[transition-state theory on r2SCAN+rVV10 (no better than guessing on published processes)] clean Mo(110) vs. amorphous SiO2 with 4.1 OH/nm², initial uptake of tetraisopropoxohafnium with no inhibitor, under 10 Pa of precursor (remark: this method missed its lab check on sticking probabilities; first steps on ideal surfaces, not a film's selectivity; one patch of a glass that a learned potential made; the slab has a lower form; this approach missed its lab check on selectivity; uptake on Mo(110) may be too high): base-10 logarithm of the uptake rate on Mo(110) relative to SiO2 at 150 °C = 0.0, base-10 logarithm of the uptake rate on Mo(110) relative to SiO2 at 250 °C = 0.0, base-10 logarithm of the uptake rate on Mo(110) relative to SiO2 at 350 °C = 0.0
[r²SCAN] a-InGaZnO4 (low density, 5.24 g/cc), O atom (bonded to 1 In and 2 Zn; 3.92 Å from the defect) at interstitial H (charge +1; as a hydroxyl; nearest metals In at 2.6 Å, In at 2.7 Å, In at 2.7 Å, Zn at 2.7 Å and Zn at 3.6 Å) (remark: such values missed their lab check; a learned potential made the glass): ¹⁷O C_Q = -4.72 MHz, quadrupole asymmetry parameter η = 0.84
[PBEsol ΔSCF on r2SCAN+rVV10 geometries] silicon (100) surface (2×1) whose dimers each carry one hydrogen atom and one OH group, with all the groups on the same side of the row, C atom (in C4H8O; bonded to 3 H and C) of reacted butanal (inserted into a surface Si-Si bond), coverage 0.85 × 10¹⁴ cm⁻² (remark: not checked against measurements; other products may be lower): core-level C 1s binding-energy shift (relative to C bonded to 3 H and C in gaseous butanal) = -1.37 eV
[r2SCAN+rVV10] perovskite LaAlO3, (001) film at -3% biaxial strain, space group I4/mcm (remark: not checked against measurements): average La bond length = 2.612 Å, shortest nearest-neighbour bond length at La sites = 2.531 Å, La effective coordination number = 11.2, maximum La displacement from the ideal position = 0.00 Å, average Al bond length = 1.871 Å, shortest nearest-neighbour bond length at Al sites = 1.846 Å
[r²SCAN] the Σ41 (910)[001] symmetric tilt grain boundary in bcc Ta (remark: not checked against measurements; a lower structure may exist): ideal fracture energy referenced to plain, relaxed crystal surfaces = 4.47 J/m²
[transition-state theory on optB88-vdW//r2SCAN+rVV10] amorphous Al2O3 film surface with an areal OH density of 7.2/nm², dicarbonyl(methylcyclopentadienyl)(nitrosyl)molybdenum adsorbed on a full inhibitor layer of acetylacetone (enol) (bound by Hacac + OH* → C5H7O2* + H2O; 3.6 per nm²), A = 1.11 nm², P = 10 Pa (remark: not checked against measurements; one patch of a glass that a learned potential made; the slab has a lower form; with estimated vibrations): lg θeq for molecular adsorption at 250 °C, with no reactions considered = -7.3
[HSE] MgO [Fm-3m], Nb on Mg's site: shortest Nb–O bond length, q = 0 = 2.21 Å, Nb off-site displacement, q = 0 = 0.00 Å
[r²SCAN] amorphous In-Ga-Zn-O (In:Ga:Zn = 2:3:1), Ga atom (bonded to 4 O at 1.83 to 1.86 Å) (the lower in coupling of 2 such), melt-quench model no. 1, without defects (remark: such values missed their lab check; a learned potential made the glass): ⁷¹Ga NMR quadrupolar coupling parameter C_Q = -17.1 MHz, quadrupole asymmetry parameter η = 0.81